Computed values

## blossite (V<sub>2</sub>Cu<sub>2</sub>O<sub>7</sub>)
r²SCANh results
ΔE<sub>f</sub>: -1.9 eV/atom

## Mn-Ir-Al compound Mn<sub>4</sub>IrAl (Amm2, No. 38)
DFT (r2SCAN) results
energy lowering from the most stable collinear to a non-collinear spin structure: 45.6 meV per magnetic atom
non-collinear energy gain ΔE at fixed cell and atomic positions: 39.3 meV per magnetic atom
energy lowering from the most stable planar or collinear to a non-coplanar spin structure: 0.0 meV per magnetic atom
energy gain ΔE of the lowest spin order identified, collinear or noncollinear, vs. the candidate's own order: 45.6 meV per magnetic atom
angle between the closest noncollinear magnetic moments: 118 °
net magnetic moment per magnetic atom with unconstrained spin directions: 0.56 μB

## CsVWO6 (Cc)
hybrid DFT (HSE06) results
calculated direct gap E<sub>g</sub>^dir: 4.28 eV
mass per unit volume: 5.81 g/cm^3

## Ho<sub>4</sub>Ga<sub>2</sub>AlSi<sub>2</sub> (holmium gallium aluminum silicide) (C2/m, No. 12)
DFT (r2SCAN) results
mass per unit volume: 7.63 g/cm^3
energy above the convex hull of competing phases: 35 meV per atom
total density of states (TDOS) at E<sub>F</sub>: 0.48 per eV per atom

## CoMn<sub>4</sub>SiB<sub>2</sub> (Amm2, No. 38)
DFT (r2SCAN) results
compression modulus: 150 GPa

## BaNi2Al (Pnma)
DFT (r2SCAN) results
magnetic moment: 0.0 μ_B/atom

## Ti<sub>3</sub>SnN (titanium tin nitride) (Pm-3m, No. 221)
DFT (r2SCAN) results
mass per unit volume: 6.17 g/cm^3
energy above the convex hull of competing phases: 96 meV per atom
cohesive energy per atom: 5.40 eV/atom
total density of states (TDOS) at E<sub>F</sub>: 0.74 per eV per atom

## In<sub>2</sub>WN<sub>2</sub> (indium tungsten nitride) (P-6m2, No. 187)
DFT (r2SCAN) results
ΔE<sub>f</sub>: -0.3 eV/atom

## Mg-V-Pd compound MgV<sub>2</sub>Pd<sub>2</sub> (I4/mmm, No. 139), (101) facet
DFT (PBEsol) results
electron work function: 4.3 eV

## CuCr<sub>4</sub>VS<sub>8</sub> (copper chromium vanadium sulfide) (P3m1, No. 156)
DFT (r2SCAN) results
elastic shear modulus: 51 GPa
Young's modulus of elasticity: 126 GPa

## BaSr<sub>2</sub>Be<sub>6</sub>As<sub>6</sub> (barium strontium beryllium arsenide) (P-31m, No. 162)
DFT (r2SCAN) results
ΔE<sub>f</sub>: -0.7 eV/atom

## PdSnF<sub>6</sub> (palladium tin fluoride) (R-3, No. 148), (10-11) facet
DFT (r2SCAN) results
γ<sub>surf</sub>: 0.7 J/m²

## Co<sub>9</sub>MnZrTm<sub>5</sub>Si<sub>2</sub> (R3m, No. 160)
DFT (r2SCAN) results
mass per unit volume: 9.64 g/cm^3
energy above the convex hull of competing phases: 51 meV per atom
total density of states (TDOS) at E<sub>F</sub>: 0.59 per eV per atom

## KNaAg<sub>2</sub>N<sub>2</sub>O<sub>6</sub>F<sub>2</sub> (Imm2, No. 44)
GW (G₀W₀@r²SCAN) results
calculated band gap E<sub>g</sub>: 4.9 eV

## BaRh<sub>2</sub>O<sub>4</sub> (barium rhodium oxide) (Fd-3m, No. 227)
DFT (r2SCAN) results
mass per unit volume: 6.96 g/cm^3
energy above the convex hull of competing phases: 97 meV per atom
cohesive energy per atom: 4.93 eV/atom

## MoCoPt2 (P-1)
DFT (r2SCAN) results
remark: the magnetic order is undecided
largest atomic magnetic moment: 2.02 μB
magnetisation μ<sub>0M</sub>: 0.37 T
absolute spin polarisation at the Fermi level: 15 %
energy by which FM order is favored over the best competing order: 0.0 meV per magnetic atom

## HfTi<sub>5</sub>N<sub>4</sub> (hafnium titanium nitride) (C2/m, No. 12)
PBEsol+DMFT at 600 K with a fixed double counting results
spectral weight on magnetic ions normalised to the total at the poorer edge of the DMFT energy gap, assigned 0 if there is no gap or a broad band sets it: 0.00 %

## Ni<sub>2</sub>FeGe<sub>2</sub>As (Pnma, No. 62)
DFT (r2SCAN) results
energy by which FM order is favored over the best competing order: -65 meV per magnetic atom

## CaMg<sub>7</sub>Si<sub>4</sub> (calcium magnesium silicide) (P-43m, No. 215)
DFT (r2SCAN) results
ΔE<sub>f</sub>: -0.2 eV/atom

## fluorite-type BaCl<sub>2</sub>
r²SCAN+rVV10 results
mass per unit volume: 3.57 g/cm^3
energy above the convex hull of competing phases: 15 meV per atom
cohesive energy per atom: 4.63 eV/atom
observed: BaCl2 (Pnma): cohesive energy 305.5 kcal/mol (experimental atomization energy per formula unit); BaCl2 (orthorhombic, Pnma): density 3.86 g/cm³ (298 K)

## YSbSe<sub>4</sub> (C2/m, No. 12)
r²SCAN+rVV10 results
V/N: 27 Å³ per atom

## Ga-Bi compound Ga<sub>3</sub>Bi<sub>5</sub> (P2/m, No. 10)
r²SCAN+rVV10 results
V/N: 29 Å³ per atom

## NpPd<sub>2</sub>Sb (neptunium palladium antimonide) (P6<sub>3</sub>/mmc, No. 194)
r²SCAN+rVV10 results
ΔE<sub>f</sub>: -0.7 eV/atom

## Nb-Mn compound NbMn<sub>2</sub> (I4/mmm, No. 139), (211) facet
r²SCAN+rVV10 results
γ<sub>surf</sub>: 2.5 J/m²

## Tl<sub>6</sub>Se<sub>2</sub>S (P-3, No. 147), (2-1-11) facet
r²SCAN+rVV10 results
remark: perhaps lowered by a distortion
γ<sub>surf</sub>: 0.3 J/m²

## NbCo (Pnma)
DFT (r2SCAN) results
ΔE<sub>f</sub>: -0.1 eV/atom

## BaNi<sub>2</sub>Fe<sub>2</sub>N<sub>4</sub> (barium nickel iron nitride) (Pm, No. 6)
DFT (r2SCAN) results
mass per unit volume: 5.66 g/cm^3
energy above the convex hull of competing phases: 84 meV per atom
cohesive energy per atom: 4.69 eV/atom
total density of states (TDOS) at E<sub>F</sub>: 0.29 per eV per atom

## Nb<sub>8</sub>V<sub>3</sub>N<sub>12</sub> (niobium vanadium nitride) (P-31m, No. 162)
DFT (r2SCAN) results
mass per unit volume: 7.33 g/cm^3
cohesive energy per atom: 6.63 eV/atom
total density of states (TDOS) at E<sub>F</sub>: 0.268 per eV per atom

## Co-Ga compound Co<sub>4</sub>Ga<sub>3</sub> (I4/mmm, No. 139)
DFT (r2SCAN) results
remark: the magnetic order is undecided
magnetic moment: 0.0 μ_B/atom

## Hf-Nb-Mn compound HfNbMn<sub>4</sub> (P6<sub>3</sub>mc, No. 186), (10-10) facet
DFT (r2SCAN) results
γ<sub>surf</sub>: 2.2 J/m²

## Sr3LaScN4 (P1)
DFT (r2SCAN) results
ΔE<sub>f</sub>: -1.2 eV/atom

## Ga<sub>2</sub>RuO<sub>5</sub> (gallium ruthenium oxide) (P2/m, No. 10)
DFT (r2SCAN) results
mass per unit volume: 5.98 g/cm^3
energy above the convex hull of competing phases: 46 meV per atom
cohesive energy per atom: 4.98 eV/atom